Al3InAsSb3 (11-20) surface (R3m), 8.7 Å thick film / rev-vdW-DF2 / electron affinity (EA): 4.24 eV
In3Ga3Sb2As4 (Cm), (010) surface, 12.8 Å film / LDA / electron affinity (EA): 4.22 eV